DFT results

## VWIr6 (P-6m2), 193Ir Mössbauer spectrum
r²SCAN results
mean isomer shift against Ir metal: 0.54 mm/s

## Dy2Ir3Ge5 (Ibam), 193Ir Mössbauer spectrum
r²SCAN results
mean isomer shift against Ir metal: -0.01 mm/s

## HfIr (Cmcm), 193Ir Mössbauer spectrum
r²SCAN results
mean isomer shift against Ir metal: 1.54 mm/s

## Fe4CoIr5 (Pmmm), 193Ir Mössbauer spectrum
r²SCAN results
mean isomer shift against Ir metal: 0.43 mm/s

## Mo2Ni3Ir4 (C2/m), 193Ir Mössbauer spectrum
r²SCAN results
mean isomer shift against Ir metal: 0.95 mm/s

## Ca2FeIr4Si3 (P-4m2), 193Ir Mössbauer spectrum
r²SCAN results
mean isomer shift against Ir metal: 0.81 mm/s

## Mg2WIr5B2 (P4/mbm), 193Ir Mössbauer spectrum
r²SCAN results
mean isomer shift against Ir metal: 0.05 mm/s

## Sc4Ir3In (P4/mmm), 193Ir Mössbauer spectrum
r²SCAN results
mean isomer shift against Ir metal: 1.21 mm/s

## MnIr6In5 (Cmmm), 193Ir Mössbauer spectrum
r²SCAN results
mean isomer shift against Ir metal: -1.55 mm/s

## Y4NiIr3 (Pmmm), 193Ir Mössbauer spectrum
r²SCAN results
mean isomer shift against Ir metal: 1.58 mm/s

## Ca2NiIr3Sb4 (P-4m2), 193Ir Mössbauer spectrum
r²SCAN results
mean isomer shift against Ir metal: -0.12 mm/s

## VCr2Ir3 (Cmmm), 193Ir Mössbauer spectrum
r²SCAN results
mean isomer shift against Ir metal: 1.19 mm/s

## TiTa3Ir4 (P4/mmm), 193Ir Mössbauer spectrum
r²SCAN results
mean isomer shift against Ir metal: 1.01 mm/s

## PdIr3Se8 (C2/m), 193Ir Mössbauer spectrum
r²SCAN+rVV10 results
mean isomer shift against Ir metal: -0.35 mm/s

## Cr2CoIr5 (Amm2), 193Ir Mössbauer spectrum
r²SCAN results
mean isomer shift against Ir metal: 0.79 mm/s

## W4FeIr5 (P4/mmm), 193Ir Mössbauer spectrum
r²SCAN results
mean isomer shift against Ir metal: 0.71 mm/s

## NiIrGa (Cm), 193Ir Mössbauer spectrum
r²SCAN results
mean isomer shift against Ir metal: -0.56 mm/s

## La2TaIr3Si4 (P-4m2), 193Ir Mössbauer spectrum
r²SCAN results
mean isomer shift against Ir metal: 0.85 mm/s

## V4MnIr5 (P4/mmm), 193Ir Mössbauer spectrum
r²SCAN results
mean isomer shift against Ir metal: 1.23 mm/s

## SrLaIr2Ge4 (Amm2), 193Ir Mössbauer spectrum
r²SCAN results
mean isomer shift against Ir metal: 0.53 mm/s

## SrCaIr2 (Amm2), 193Ir Mössbauer spectrum
r²SCAN results
mean isomer shift against Ir metal: 2.66 mm/s

## RhIr3ZnB3 (Pmmm), 193Ir Mössbauer spectrum
r²SCAN results
mean isomer shift against Ir metal: -0.40 mm/s

## MoIr2 (Pnma), 193Ir Mössbauer spectrum
r²SCAN results
mean isomer shift against Ir metal: 0.66 mm/s

## V3Ir2Pt (Imma), 193Ir Mössbauer spectrum
r²SCAN results
mean isomer shift against Ir metal: 1.29 mm/s

## La2MgIr4Sb3 (P-4m2), 193Ir Mössbauer spectrum
r²SCAN results
mean isomer shift against Ir metal: -0.47 mm/s

## VIr5 (Cmmm), 193Ir Mössbauer spectrum
r²SCAN results
mean isomer shift against Ir metal: 0.47 mm/s

## TiIrO4 (Pc), 193Ir Mössbauer spectrum
r²SCAN results
mean isomer shift against Ir metal: -1.07 mm/s

## Ir5Ga4Al (P4/mmm), 193Ir Mössbauer spectrum
r²SCAN results
mean isomer shift against Ir metal: -1.07 mm/s

## TiRhIr4 (Cmmm), 193Ir Mössbauer spectrum
r²SCAN results
mean isomer shift against Ir metal: 0.52 mm/s

## Nb4Ir5Sb5 (I-4), 193Ir Mössbauer spectrum
r²SCAN results
mean isomer shift against Ir metal: 0.59 mm/s

## Tm3Ir3Ga8 (Immm), 193Ir Mössbauer spectrum
r²SCAN results
mean isomer shift against Ir metal: -0.22 mm/s

## Mg2CoIr5B2 (P4/mbm), 193Ir Mössbauer spectrum
r²SCAN results
mean isomer shift against Ir metal: -0.24 mm/s